First-principles data

Crystal & Symmetry & Method & States at the Fermi level [per eV per atom] \\
\hline
hexagonal LaRhSn & P$\bar{6}$2m & r2SCAN & 0.83 \\
monoclinic V$_8$MoCr$_2$ & C2/m & r2SCAN & 1.25 \\
tetragonal Mn$_5$B$_3$ & I4/mcm & r2SCAN & 0.39 \\
Ca4AuGa & C2/c & r2SCAN & 0.76 \\
orthorhombic CaPdZn$_3$ & Cmcm & r2SCAN & 0.48 \\
hexagonal Pt$_2$InSn & P$\bar{6}$m2 & r2SCAN & 0.34 \\
monoclinic In$_5$Sn$_2$Bi$_5$ & C2/m & r²SCAN+rVV10 & 0.52 \\
monoclinic Mg$_2$Pd$_2$Si$_3$ & C2/m & r2SCAN & 0.28 \\
Yb3SbIBr2 & P4/mmm & r²SCAN+rVV10 & 0.10 \\
Y3Ag2Zn7 & R-3m & r2SCAN & 0.53 \\
orthorhombic LaRhCu$_2$ & Pmmn & r2SCAN & 0.43 \\
orthorhombic Mg$_6$Cu$_2$In & Immm & r2SCAN & 0.31 \\